DFT results

With r²SCAN + Landauer transport, we obtain for O at the Σ3 (111)[1-10] symmetric tilt grain boundary (coherent twin) in fcc Rh (interstitial, 1.33 solute atoms per nm²) (remark: this method missed its lab check on pure metals' clean boundaries; the solute hardly binds there; the solute's site lies off the boundary plane; may not be converged) a solute contribution to the specific grain boundary resistance of 0.0795 fΩ m², an area-specific resistance of 0.153 fΩ m², an average electron reflection coefficient of 25.3 % and a conductance per area from the Landauer formula of 1.652 ×10¹⁵ S/m².

Calculations on B substituting for Sn in free-standing monolayer 1T-SnS2 with r²SCAN+rVV10 (remark: one charge is never the lowest in HSE06 (negative U); such values missed their lab check) yield an E(0/+) - E_VBM of 1.37 eV, an E_CBM - E(0/+) of 0.58 eV, a defect level ε(+1/0) with respect to the vacuum level of -5.74 eV, an E(-/0) - E_VBM of 1.17 eV, an E_CBM - E(-/0) of 0.78 eV and a defect level ε(0/-1) with respect to the vacuum level of -5.94 eV.

Calculations on a substrate-free layer, 1.9 nm thick, parallel to the (110) plane of AlRu [Pm-3m, cubic] (9 atomic layers thick, [001] transport direction, T = 300 K) with DFT (r2SCAN) (remark: not checked against measurements; magnetic here, unlike the bulk, perhaps spuriously; functionals differ widely on its moments) yield a width-normalised Sharvin conductance G_Sh/W of 28.8 G₀/nm, a ballistic conductance per unit area of 1.18 ×10¹⁵ S/m², a ballistic conductance per unit area relative to bulk of 0.928, a ratio of electrical conductivity to that of the bulk for a common constant relaxation time of 0.753 and a majority-spin fraction of the ballistic conductance of 50 %.

With r²SCAN+rVV10, we obtain for the reaction Zr(CH3)2* + F* + Al(CH3)3(g) → Zr(CH3)3* + AlF(CH3)2(g) at a top Zr atom (originally bonded to 6 F) on amorphous ZrF4 (1.39 nm² cell) (remark: not checked against measurements; one site of one small amorphous model) a reaction energy of ligand uptake of 0.81 eV.

With scalar-relativistic ωB97M-V, we obtain for an isolated neutral Se–Os atom pair (lowest-energy state found, with respect to the isolated atoms) (remark: not checked against measurements) a pair interaction energy at an interatomic distance of 0.8 Å of 527.5 eV, a pair interaction energy at an interatomic distance of 0.9 Å of 324.2 eV and a pair interaction energy at an interatomic distance of 1 Å of 202.6 eV.

With HSE06 on r²SCAN geometries, we obtain for a Ga atom (bonded to 4 O; 2.39 Å from the defect) at interstitial H (charge -1; as a hydroxyl; nearest metals Zn at 2.3 Å, Ga at 2.4 Å, Zn at 2.6 Å, Ga at 2.7 Å and Zn at 2.7 Å) in non-crystalline InGaZnO4 (remark: such values missed their lab check; a learned potential made the glass; the structure isn't a minimum in HSE06; it may ionize in a larger cell; metals trap two of the electrons, and in HSE06 such forms are almost never as stable as charge +1; includes a lasting rearrangement of the glass) a ⁷¹Ga quadrupolar coupling constant C_Q of 26.7 MHz.

Calculations on the band of the Si-O stretch of OH bonded to Si (mixed with the motion of the slab's own bonds; one mode per cell) at the reacting site after the step O-H* + SiMe3Cl → O-SiMe2Cl* + CH4 on (101) surface of α-cristobalite SiO2 with 4.9 Q³ silanols/nm² (1.6 nm² surface cell) with r²SCAN+rVV10 (remark: the product may have lower forms) yield an average interatomic distance in the bonds that stretch of 1.619 angstrom, a Cartesian IFC between the bonded atoms in the bond direction of 28.4 eV/Å² and an assigned motion's contribution to the vibrational band of 58 %.

Calculations on Lu-doped wurtzite GaN with Lu on 8.33% of cation sites ((0001)-oriented film at 0% biaxial strain, single Ga44Lu4N48 special quasirandom structure) with DFT-PBEsol (remark: not checked against measurements) yield an ε_⊥^S (static, E ⊥ c) of 10.40 and a static dielectric constant parallel to c at constant strain, ε_∥^S of 11.76.

With one-shot HSE06 on r²SCAN+rVV10 orbitals and geometries, we obtain for a slab model of the orthorhombic Pca21 Hf0.5Zr0.5O2 (101) surface (free-standing, 8 cation layers) (polar axis c, Hf and Zr in alternate planes, at +3% biaxial strain, with 1 × (OH⁻ added on the positive face and H⁺ added on the negative face) per 39 Å² cell) (remark: not checked against measurements; sensitive to the arrangement of H; the k-mesh can miss a band edge) a bulk-referenced electron affinity (positive polarization face) of 2.56 eV and a χ (bulk CBM, P⁻ surface) of 0.89 eV.

With r²SCAN + a Boltzmann size-effect model, we obtain for Zr2Si [I4/mcm] ((001) top surface, current along [100], single crystal with fully diffuse surfaces) (remark: not checked against measurements; its bulk resistivity comes from a calculation that missed its lab check) a ρ(295 K) of a square wire, w = h = 5 nm of 91.1 micro-ohm cm, a ρ(295 K) of a square wire, w = h = 10 nm of 60.7 micro-ohm cm and a ρ(295 K) of a square wire, w = h = 20 nm of 45.4 micro-ohm cm.

With r²SCAN-D4//ωB97X-D3(BJ), we obtain for the gas-phase dissociative ionization e⁻ + ZnCl(OPh) → Zn(OPh)⁺ + Cl + 2 e⁻ (remark: not checked against measurements; a ground state's spin is unsure) a thermochemical threshold at 0 K of 11.91 eV.

With PBEsol on r²SCAN geometries, we obtain for slip by 1/2[1-10] on the (111) plane in HfN [Fm-3m, cubic] (remark: not checked against measurements) a γ_usf, relaxed parallel as well as perpendicular to the slip plane of 1562 mJ/m².

Calculations on an O atom (neighbours Ga at 1.83 Å (which has 4 O), Ga at 1.91 Å (5 O), Ga at 1.94 Å (5 O)) in non-crystalline Ga2O3 (sample 3, generated by quenching, no defect introduced, smeared by 1 eV, energy axis anchored to the peak position measured for ZnO) with r²SCAN with half a core hole (remark: such values missed their lab check; a learned potential made the glass) yield a leading-edge position of the O K-edge XAS at σ_abs = 0.25 Mb of 532.72 eV, a center of gravity of the O K-edge absorption from 528 to 548 eV of 539.57 eV, a 1st peak energy in O K-XANES (of 3 peaks) of 534.5 eV, an O K-edge absorption peak energy (2nd of 3 peaks) of 538.7 eV and an O K-edge photoabsorption peak location (no. 3 of 3) of 542.1 eV.

With scalar-relativistic CCSD(T), we obtain for an isolated neutral Na–Os atom pair (lowest-energy state found, with respect to the isolated atoms) (remark: not checked against measurements) a pair interaction energy at an interatomic distance of 0.45 Å of 1687.8 eV, a pair interaction energy at an interatomic distance of 0.5 Å of 1226.4 eV, a pair interaction energy at an interatomic distance of 0.6 Å of 668.4 eV, a pair interaction energy at an interatomic distance of 0.7 Å of 387.6 eV and a pair interaction energy at an interatomic distance of 0.8 Å of 239.6 eV.

Calculations on the reaction Al(dmap)I* → Al(dmap)* + I* on Al-terminated θ-CuAl2(001) (dmap: 1-dimethylamino-2-propoxide) with r²SCAN+rVV10//rev-vdW-DF2 (remark: this method puts whole depositions too far uphill) yield a ΔE of reaction with adsorbates at infinite separation of 0.21 eV.

With RPBE, we obtain for the (11-26) twin in WC-type MoP (remark: not checked against measurements) a separation energy of 2.50 J/m^2.